compound & space group & case & theory & shortest Pd–S bond length, q = +2 [Å] & shortest Pd–S bond length, q = +1 [Å] & shortest Pd–S bond length, q = 0 [Å] \\
\hline
Ge4SeS3 & P-1 & interstitial Pd, an ordered alloy & DD-RSH-CAM & 2.36 & 2.35 & 2.29 \\